transition-state theory on r²SCAN+rVV10 run on amorphous Al2O3 with 7.2 OH per nm², WF6 adsorbed on a full inhibitor layer of aniline (bound by aniline + OH* → C6H6N* + H2O; 4.5 per nm²), less one molecule per cell,, 1.11 nm² cell, gas at 10 Pa (remark: not checked against measurements; one patch of a glass that a learned potential made; the slab has a lower form; with estimated vibrations) finished: lg θ_eq for molecular adsorption at 400 °C, with no reactions considered = -7.7
transition-state theory on ωB97M-V//r²SCAN+rVV10 run on a-Si3N4 with an areal density of 4.3 per nm² for NH2 and 4.3 per nm² for NH, bis(ethylcyclopentadienyl)ruthenium adsorbed on a full inhibitor layer of pivalic acid (bound by tBuCOOH + NH2* → C5H9O2* + NH3; 3.4 per nm²), less one molecule per cell,, surface cell area 1.16 nm², p = 10 Pa (remark: not checked against measurements; one patch of a glass that a learned potential made; the slab has a lower form; with estimated vibrations) finished: lg θ_eq for molecular adsorption at 250 °C, with no reactions considered = -5.4
transition-state theory on r²SCAN+rVV10 run on clean (0001) facet of Ru, MoCl5 adsorbed on a full inhibitor layer of bis(dimethylamino)dimethylsilane (bound by SiMe2(NMe2)2 → SiC6H17N2* + ½ H2; 1.9 per nm²), less one molecule per cell,, surface cell area 1.57 nm², p = 10 Pa (remark: not checked against measurements; with estimated vibrations) finished: lg θ_eq for molecular adsorption at 400 °C, with no reactions considered = 0.0
transition-state theory on r²SCAN+rVV10 run on clean (110) facet of W, bis(ethylbenzene)molybdenum adsorbed on a full inhibitor layer of pyridine (bound by pyridine → C5H4N* + ½ H2; 4.7 per nm²), less one molecule per cell,, surface cell area 1.48 nm², p = 10 Pa (remark: not checked against measurements; a structure isn't fully relaxed; with estimated vibrations) finished: lg θ_eq for molecular adsorption at 250 °C, with no reactions considered = -2.1